Calculated properties

PBEsol on HSE06 geometries run on wurtzite GaN (space group P63mc), Cd on Ga's site next to Zn on Ga's site, charge 0, spin 1, about C1 symmetry, nucleus: Ga with 4 N at 1.94 to 1.95 Å, 4.77 Å from the atom with the most spin (remark: the isotropic part lacks core polarization) finished: isotropic ⁶⁹Ga hyperfine coupling a = -17.0 MHz, axial ⁶⁹Ga hyperfine coupling b (A∥ = a + 2b) = 0.45 MHz
PBEsol on HSE06 geometries run on β-gallia, Mo_Ga, charge +1, spin 1, on the Ga site with 6 O at a mean 2.00 Å, about C1 symmetry, nucleus: Ga with 6 O at 1.92 to 2.13 Å, 3.16 Å from the atom with the most spin (remark: the isotropic part lacks core polarization) finished: isotropic ⁶⁹Ga hyperfine coupling a = 83.9 MHz, axial ⁶⁹Ga hyperfine coupling b (A∥ = a + 2b) = 1.38 MHz
PBEsol on HSE06 geometries run on MgO (space group Fm-3m), Ga on Mg's site next to Sc on Mg's site, charge +1, spin 1/2, about C2v symmetry, nucleus: Ga with 4 O at 2.02 to 2.17 Å, part of the defect and with the most spin (remark: this charge is never the stable one; the isotropic part lacks core polarization) finished: isotropic ⁶⁹Ga hyperfine coupling a = 6414 MHz, axial ⁶⁹Ga hyperfine coupling b (A∥ = a + 2b) = 14.8 MHz
HSE run on aluminium nitride (AlN), O_N-Ga_Al complex, charge 0, spin 1/2, about Cs symmetry, nucleus: Ga with 3 N at 1.96 to 1.97 Å, part of the defect and with the most spin (remark: this charge is never the stable one; the isotropic part lacks core polarization) finished: isotropic ⁶⁹Ga hyperfine coupling a = 2799 MHz, axial ⁶⁹Ga hyperfine coupling b (A∥ = a + 2b) = 84.4 MHz
PBEsol on HSE06 geometries run on gallium(III) arsenide (GaAs), v_Ga-B_Ga complex, charge -2, spin 1/2, about Cs symmetry, nucleus: Ga with 4 As at 2.44 to 2.50 Å, 2.5 Å from the atom with the most spin, mean of 2 alike (remark: the isotropic part lacks core polarization) finished: isotropic ⁶⁹Ga hyperfine coupling a = -18.5 MHz, axial ⁶⁹Ga hyperfine coupling b (A∥ = a + 2b) = 3.18 MHz
PBEsol on HSE06 geometries run on α-aluminium oxide (space group R3̄c), La_Al-Ga_Al complex, charge +1, spin 1/2, about C1 symmetry, nucleus: Ga with 5 O at 1.82 to 2.12 Å, part of the defect, 2.36 Å from the atom with the most spin (remark: the isotropic part lacks core polarization) finished: isotropic ⁶⁹Ga hyperfine coupling a = -32.4 MHz, axial ⁶⁹Ga hyperfine coupling b (A∥ = a + 2b) = -0.67 MHz